r²SCAN run on BaPtZnIn (No. 160), -0.75% strain applied along the [0001] axis (remark: without LO-TO splitting) finished: highest phonon wavenumber at q = 0 (without LO–TO splitting) = 182 cm^-1
r²SCAN+D4 run on Cs2LiTlCl6 (No. 225) (remark: without LO-TO splitting) finished: highest phonon wavenumber at q = 0 (without LO–TO splitting) = 268 cm^-1